Simulation summary

compound & system & theory & remark & ¹⁷O quadrupole coupling C_Q (eQV_zz/h) [MHz] & EFG tensor asymmetry \\
\hline
a-InGaZnO$_4$ obtained at a quenching rate of 3 K ps⁻¹ & O atom (neighbours Ga at 1.81 Å (which has 4 O), Zn at 2.01 Å (4 O), In at 2.13 Å (5 O); 2.88 Å from the defect) at an O vacancy (charge 0; the missing O was bonded to 1 In and 2 Ga; nearest metals Ga at 1.5 Å, Ga at 1.7 Å, In at 2.4 Å, In at 3.2 Å and Ga at 3.6 Å) & LAK on r2SCAN geometries & such values missed their lab check; a learned potential made the glass & 4.81 & 0.09 \\